Computed values

1. gaseous ZnO, name: zinc monoxide: ωB97M-V//ωB97X-D3(BJ) (remark: spin-contaminated; the neutral has a lower form) energy of the optimised anion relative to the vertically formed anion -0.08 eV
2. a-InGaZnO4, Ga atom (with a share of the trapped electrons; neighbours O at 1.85, 1.88 and 1.94 Å; nearest metal In at 2.69 Å; 3.0 Å from the defect) at interstitial H (charge -1; as a hydroxyl; nearest metals Ga at 2.4 Å, Zn at 2.7 Å, In at 2.7 Å, Ga at 2.9 Å and Ga at 3.0 Å): DFT-r2SCAN (remark: such values missed their lab check; a learned potential made the glass; metals trap two of the electrons, and in HSE06 such forms are almost never as stable as charge +1; includes a lasting rearrangement of the glass) ⁷¹Ga QCC (C_Q) 19.1 MHz, quadrupolar asymmetry parameter ηQ 0.43
3. otherwise H-passivated Si(111) surface, reaction Cl* + H* → HCl(g) (recombinative desorption) at two neighbouring top atoms (Si-Cl and Si-H), 1.15 nm² supercell: r2SCAN+rVV10 ΔE_ZPE of the reaction, with the products at infinite separation -0.08 eV
4. clean InP(110), reaction Zn(CH3)2(g) → ZnCH3* + CH3* (dissociative adsorption; ZnCH3 goes to the P atom and CH3 to the In atom) at two bonded surface atoms (bare In and bare P), 1.47 nm² cell: transition-state theory on RPBE//r2SCAN+rVV10 (remark: r2SCAN+rVV10 missed its lab check on barriers) log10 of the number of barrier crossings per second per free site from the gas at 1 Torr, 400 °C -1.9, log10 of the number of barrier crossings per second per free site from the gas at 1 Torr, 550 °C -1.2, log10 of the number of barrier crossings per second per free site from the gas at 1 Torr, 700 °C -0.7
5. HfF4(100) with one added HfF4 unit, reaction Hf* + F* + CH4(g) → Hf(CH3)* + HF(g) at the added Hf atom (originally bonded to 6 F), 1.52 nm² supercell: ωB97M-V//r2SCAN+rVV10 (remark: not checked against measurements) reaction energy of ligand uptake 2.30 eV
6. α-quartz SiO2(0001) with 9.7 geminal silanols per nm², etch step (*O)2SiF(OH) + H2O(g) → (*O)SiF(OH)2 + *OH (H2O breaking the Si-O back bond), 1.44 nm² cell: r2SCAN+rVV10 (remark: this method missed its lab check on barriers; a higher saddle may lie on the way) energy barrier from the adsorbed state 1.55 eV, transition-state energy relative to the separated reactants 0.98 eV, reverse activation energy 1.10 eV
7. CH3CH2CH3 adsorbed on Mo(321): optB88-vdW//rev-vdW-DF2 (remark: the same calculation in rev-vdW-DF2 missed its lab check) Ead (negative = bound) -0.54 eV, ΔEf [CH4(g)/H2(g) reference] 0.79 eV
8. cleavage of adsorbed SiH2OC(CF3)(CHC(CF3)(O)) into surface-bound hexafluoroacetylacetonate and SiH2 on the (0001) face of ruthenium, hfac: hexafluoroacetylacetonate: optB88-vdW//rev-vdW-DF2 (remark: not checked against measurements) energy of reaction with all species adsorbed separately -0.04 eV
9. monoclinic HfO2 (P21/c), N on O's site next to N on O's site, charge +2, spin 1, on the O site with 3 Hf at a mean 2.08 Å and the O site with 3 Hf at a mean 2.08 Å, about C1 symmetry: r2SCAN on HSE06 geometries total net spin on hafnium atoms 0.20 electrons, total net spin on nitrogen atoms 1.58 electrons, total net spin on oxygen atoms 0.22 electrons
10. a-In–Ga–Zn–O with cation ratio In:Ga:Zn = 5:1:6, In atom (bonded to 5 O and 1 H; to 6 O without the defect; 2.24 Å from the defect) at an O vacancy holding one H (charge -1; as H on metal; the missing O was bonded to 4 In; nearest metals In at 1.7 Å, In at 2.2 Å, In at 2.3 Å, In at 2.6 Å and In at 3.7 Å): DFT-r2SCAN (remark: not checked against measurements; a learned potential made the glass; it may ionize in a larger cell; metals trap two of the electrons, and in HSE06 such forms are almost never as stable as charge +1; without the cell's charged background, about 0.2 eV higher per unit of positive charge; with the core hole its sign may differ) initial-state In 1s binding energy relative to the average for indium in the defect-free film 0.17 eV, ΔEB(In 1s, initial state) with respect to the same site in the defect-free cell 0.01 eV
11. the transition state of the gas-phase abstraction SiHCl3 + SiCl3 → SiHCl2 + SiCl4, doublet path: ωB97X-D3(BJ) imaginary-mode wavenumber (magnitude) 432 cm^-1, Si–Si distance (additional bond between the reactants) 4.65 angstrom, MBO(Si–Si) for the extra bond between the two reactants 0.13, net Hirshfeld charge on the first reactant moiety -0.02 e, excess of spin-up over spin-down electrons on the first reactant's atoms 0.57
12. near-interface V_O at Si(001)/SiO2, interface model 2, 1.4 Å into the Si from interface 1, total charge 0, reaction: Si-Si + H2O → Si-OH + H-Si: DFT-r2SCAN (remark: one path at one site in one model; may include a change elsewhere in the stack; only H's modes are counted, with one too many at the saddle; not checked against measurements) zero-point energy correction to the forward activation energy, with hydrogen -0.089 eV, zero-point correction to the forward migration or reaction barrier for ²H -0.063 eV, ΔE_ZPE,rev (H) 0.029 eV, ΔE_ZPE,rev (D) 0.021 eV, reaction-energy shift from zero-point motion for ¹H -0.118 eV, reaction-energy shift from zero-point motion for ²H -0.084 eV
13. AlMe2Cl adsorbed on hydroxylated monoclinic ZrO2(001), with 7.5 bridging OH per nm², non-dissociative adsorption, θ = 0.93 nm⁻²: ωB97M-V//r2SCAN+rVV10 (remark: not checked against measurements; counts from the monomer, though the vapour can be largely dimers) energy of adsorption, negative when adsorption is favorable -2.27 eV
14. peroxide defect formed by hole self-trapping (charge state +2) in amorphous In-Ga-Zn-O (In:Ga:Zn = 1:2:1), in a few-Å radius around a VBM O site, initial first shell: 1 Ga at 1.88 Å and 3 Zn at 1.95, 2.00, 2.08 Å: DD-PBE0 (remark: a learned potential made the glass; not checked against measurements, and a related check on crystals missed; one site in one model) (2+/0) defect level below the bottom of the conduction band 2.11 eV, (2+/0) defect level above the top of the valence band 1.63 eV
15. AlN(10-10), with one F on each top Al and one H on each top N, after adsorbing 6.5 HF per nm², removal of one surface atom as AlF3(g), 0.93 nm² supercell: RPBE//r2SCAN+rVV10 (remark: not checked against measurements; a rebuilt layer, which a real surface needn't reach; an upper bound) energy required for removal at the least strongly held site found, any ligands being taken from the surface 1.99 eV
16. polar orthorhombic Hf0.5Zr0.5O2 (space group 29) with cation-site Sc at 6.25% and compensating O vacancies on 1.56% of the O sublattice, σ = 0, Hf15Zr15Sc2O63 SQS (one configuration), homogeneous P reversal through Pbcm, O anions traversing the metal planes: r2SCAN+rVV10 (remark: not checked against measurements) polarisation switching barrier 149.3 meV per formula unit, energy difference between the reversed and initial states at fixed dopant positions 2.6 meV per formula unit, Ps = ΔP/2 along the c axis 66.8 μC cm⁻²
17. reaction CH3CHF(g) + e⁻ → C2H3F(g) + H⁻(g), parent molecule: 1-fluoroethyl radical: PBE0-D3(BJ)//ωB97X-D3(BJ) (remark: not checked against measurements) Eth (thermochemical, 0 K) 1.07 eV
18. one Fe atom adsorbed on freestanding graphene with an SW defect: r2SCAN+rVV10 (remark: not checked against measurements; assumes that the spin changes freely) out-of-plane migration barrier through the layer from the landing site 3.02 eV
19. polar orthorhombic (Pca21) HfO2 with Al on 6.25% of the cation sites and compensating vacancies on 1.56% of the O sites, stress-free, one quasi-random Hf30Al2O63 cell, lowest unconstrained path found for polarization reversal in 32 formula units: DFT-PBEsol (remark: not checked against measurements; may be too low; the saddle is unconfirmed) polarisation switching barrier 37.7 meV per formula unit
20. the first intermediate in the aqueous cleavage of the Si-O bond of Si(OH)3-OAl(OH)3⁻ (a cluster model of a silicate of Al) by H3PO4, 3 further explicit waters, etchant at 1 mol/L, associative path; at this point: adduct: B3LYP-D4/C-PCM Si–O(leaving group) distance 1.634 angstrom
21. an isolated pair of neutral P and Ag atoms, lowest electronic state found, relative to the separate atoms: scalar-relativistic ωB97M-V (remark: not checked against measurements) interatomic potential at 0.6 Å 747.3 eV, interatomic potential at 0.7 Å 457.8 eV, interatomic potential at 0.8 Å 283.8 eV, interatomic potential at 0.9 Å 171.3 eV, interatomic potential at 1 Å 104.6 eV, interatomic potential at 1.1 Å 64.96 eV
22. SiH3SiH2SiH2 adsorbed on Si-terminated tetragonal MoSi2(112) precovered with 16.9 Si per nm², 1.24 nm² cell: r2SCAN+rVV10//rev-vdW-DF2 (remark: the same calculation in rev-vdW-DF2 missed its lab check on clean surfaces; the surface itself rearranges; the layer rearranges into a lower form than its reference; the layer has a lower arrangement that the search missed) ΔEf [SiH4(g)/H2(g) reference] -1.14 eV, shift in adsorption energy vs. the clean surface (positive if weaker) -0.09 eV
23. polar orthorhombic ZrO2 (space group 29) with cation-site Sc at 6.25% and compensating O vacancies on 1.56% of the O sublattice, (111) film with εxx = εyy = +2% in the film plane, one Zr30Sc2O63 SQS supercell, homogeneous reversal via space group Pbcm, O atoms traversing the cation planes: DFT-r2SCAN (remark: not checked against measurements) polarisation switching barrier 156.5 meV per formula unit, energy difference between the reversed and initial states at fixed dopant positions -3.1 meV per formula unit, Ps = ΔP/2 along the c axis 72.0 μC cm⁻²
24. bromellite (beryllia), Mo_Be center: DD-RSH-CAM (remark: less sure for a partly filled d or f shell; the host's gap may be too wide) (3+/2+) defect level above the top of the valence band 2.31 eV, (3+/2+) defect level below the bottom of the conduction band 9.36 eV, (2+/+) defect level above the top of the valence band 5.20 eV, (2+/+) defect level below the bottom of the conduction band 6.47 eV, (+/0) defect level above the top of the valence band 6.59 eV, (+/0) defect level below the bottom of the conduction band 5.09 eV
25. graphite(0001) surface, one impact of a neutral 48 eV Ar atom, launched straight down at a 0 K slab, toward a spot 0.1 Å from the middle of the widest space between top atoms, on a line 1.32 Å from one top C and 1.36 Å from a second, depths counted down from the highest host atom, negative values lying above it: r2SCAN molecular dynamics (remark: one trajectory, not a mean) projectile–nearest-atom separation at 57 fs 2.68 angstrom, projectile–nearest-atom separation at 74.9 fs 2.52 angstrom, projectile–nearest-atom separation at 86.1 fs 2.77 angstrom, projectile–nearest-atom separation at 96.7 fs 3.09 angstrom, projectile–nearest-atom separation at 107.6 fs 3.63 angstrom
26. amorphous In-Ga-O with In:Ga = 3:1, Ga atom (bonded to 4 O at 1.82 to 1.89 Å), pristine structure from quench run 3: LAK on r2SCAN geometries (remark: such values missed their lab check; a learned potential made the glass) ⁷¹Ga QCC (C_Q) 21.0 MHz
27. clean TiN(100), N atom (bonded to 2 C and Hf, and to Ti of the surface; N-C 1.46 to 1.47 Å, N-Hf 2.20 Å, N-surface Ti 2.29 Å; one of 2 alike) of intact adsorbed Hf(NMe2)4, θ = 0.86 nm⁻²: r2SCAN ΔSCF on r2SCAN+rVV10 geometries (remark: its lab check passed, but had no case like this; the hole is probably overscreened in this small cell) N 1s binding energy (referenced to the Fermi level, calibrated to one measured line) 399.21 eV, N 1s chemical shift referenced to the substrate's own N 1s line 1.99 eV, final-state relaxation term in BE(N 1s) − BE(substrate N 1s) 1.29 eV
28. electron-induced heterolytic cleavage AsHI → AsH⁺ + I⁻ in the gas phase: ωB97M-V//ωB97X-D3(BJ) (remark: not checked against measurements) Eth (thermochemical, 0 K) 8.48 eV
29. second intermediate in the aqueous cleavage of the Si-Si bond of SiH(OSiH3)2-SiH3 (a cluster model of silicon's native oxide) by water, 3 further explicit waters, in pure water, associative path; at this point: with the bond broken and a new group on the center: B3LYP-D4/C-PCM Si–Si_LG distance (LG: leaving group) 4.134 angstrom
30. polar orthorhombic (Pca21) Hf0.5Zr0.5O2, (111) film at +2% biaxial strain, one quasi-random Hf16Zr16O64 cell, single domain, axis 1 the long one and 3 along the polarization as counted from fluorite: r2SCAN+rVV10 (remark: not checked against measurements) C11 318 GPa, C22 385 GPa, C33 380 GPa, C23 116 GPa, C13 83 GPa, C12 112 GPa
31. isolated Be⁰–Ag⁰ atom pair, lowest-lying state found, central collision (b = 0), energy in the centre-of-mass frame: scalar-relativistic CCSD(T) (remark: not checked against measurements) classical turning point at 1 eV 1.630 angstrom, classical turning point at 3 eV 1.487 angstrom, classical turning point at 10 eV 1.256 angstrom, classical turning point at 30 eV 1.021 angstrom, classical turning point at 100 eV 0.778 angstrom, classical turning point at 300 eV 0.557 angstrom
32. beta-gallia, As_Ga center, 4i site, CN = 6 (O), mean d = 2.00 Å: DFT-HSE06 (remark: a further charge may be stable) highest thermodynamically stable charge state 2 e, lowest stable charge state q 0.00 e